Computed values

When Ag2 Al3 (P3̄m1, no. 164) (uniaxial [0001] strain of -1.5%) is calculated with PET-OMat-S (machine-learned potential), the volume is 18 Å^3/atom.